| Formula | Space group | Case | Theory | Remark | Result | lab value |
|---|---|---|---|---|---|---|
| orthorhombic InBNP | Pmc2_1 | - | r2SCAN | - | density 5.130 g/cm³; mean distance to the nearest neighbour 1.847 Å; lattice constant a 3.399 Å; lattice constant b 6.228 Å; lattice constant c 5.217 Å; mean distance from the In site to its 2 nearest neighbours 2.209 Å | - |
| trigonal CrCdAlF6 | P312 | - | HSE06 | - | density 3.435 g/cm³; mean distance to the nearest neighbour 2.036 Å; lattice constant a 5.631 Å | - |
| orthorhombic Ag2Pd2Al3 | Imm2 | - | r2SCAN | - | density 7.824 g/cm³; mean distance to the nearest neighbour 2.619 Å; lattice constant a 3.124 Å; lattice constant b 3.443 Å; lattice constant c 20.11 Å; mean distance from Ag to its 12 nearest neighbours 2.856 Å | - |
| cubic strontium difluoride | - | started as Pnma | r2SCAN | doubtful: a label or description may not fit the structure that was computed | density 4.297 g/cm³; mean distance to the nearest neighbour 2.507 Å; lattice constant a 5.791 Å; shortest distance from Sr to another atom 2.507 Å | density = 4.24 g/cm³ (fluorite), a = 5.8 Å (cubic, 300 K) |
| rhombohedral CdHg2Zn2S5 | R3m | - | r2SCAN | - | density 5.765 g/cm³; mean distance to the nearest neighbour 2.420 Å; lattice constant a 4.008 Å; lattice constant c 49.98 Å; mean distance from the Cd site to its 4 nearest neighbours 2.513 Å | - |
| orthorhombic SiGeS2Se2 | Imma | - | r2SCAN+D3(BJ) | - | density 3.518 g/cm³; mean distance to the nearest neighbour 2.201 Å; lattice constant a 7.118 Å; lattice constant b 8.422 Å; lattice constant c 10.17 Å; mean distance from Si to its 4 nearest neighbours 2.211 Å | - |
| monoclinic CaNb2O6 (calcium metaniobate) | C2/m | - | r2SCAN | - | density 4.311 g/cm³; mean distance to the nearest neighbour 1.914 Å; lattice constant a 9.989 Å; lattice constant b 3.816 Å; lattice constant c 7.228 Å; β of the conventional cell 115.9 ° | CaNb2O6 (orthorhombic, Pbcn): density = 4.78 g/cm³ (single crystal, X-ray density, X-ray diffraction) |
| orthorhombic InGa3NAs3 | Amm2 | - | r2SCAN | - | density 5.562 g/cm³; mean distance to the nearest neighbour 2.286 Å; lattice constant a 3.893 Å; lattice constant b 7.822 Å; lattice constant c 11.03 Å; mean distance from the N site to its 4 nearest neighbours 2.156 Å | - |